Computed values

Formula  Case  Functional  Remark  ¹⁷O quadrupolar coupling constant C_Q [MHz]  η<sub>Q</sub>
amorphous Ga-Zn oxide (Ga:Zn = 1:5)  O atom (neighbours Ga at 1.94 Å (which has 3 O), Zn at 1.99 Å (4 O), Zn at 2.04 Å (4 O), Zn at 2.05 Å (4 O); 3.47 Å from the defect) at an O vacancy holding one H (charge -1; as H on metal; the missing O was bonded to 1 Ga and 3 Zn; nearest metals Ga at 1.6 Å, Zn at 1.7 Å, Zn at 2.1 Å, Zn at 2.2 Å and Zn at 3.0 Å)  HSE06 on r2SCAN geometries  such values missed their lab check; a learned potential made the glass; it may ionize in a larger cell; metals trap two of the electrons, and in HSE06 such forms are almost never as stable as charge +1  1.81  0.18